| Compound | Space group | Functional | Optical permittivity ε_opt |
|---|---|---|---|
| Cl1 Cs1 F4 Pb2 | P4mm | r2SCAN | 3.13 |